Computed values

HSE06 predicts that the O vacancy in TiN(001)/a-Al2O3/TiN(001) (in amorphous Al2O3, 3.8 Å from the outermost electrode layer at interface 1, site with 3 Al nearest neighbours, areal density 8.6×10¹³ cm⁻²) (remark: one site in one model) has a closest Al-Al approach across the vacancy of 2.70 angstrom.
r²SCAN predicts that V_O in the a-Al2O3/W(110) stack (two W(110) electrodes, O excess of 6.2 nm⁻²) (in amorphous Al2O3, 3.8 Å from the outermost electrode layer at interface 1, site with 3 Al nearest neighbours, areal density 8.8×10¹³ cm⁻²) (remark: one site in one model; only metastable here) has a closest Al-Al approach across the vacancy of 3.12 angstrom.